First-principles data

1. Cs₅AuO₂Se (P4/mmm, No. 123): SevenNet-0 (machine-learned potential) cell volume per atom 38.9 Å^3/atom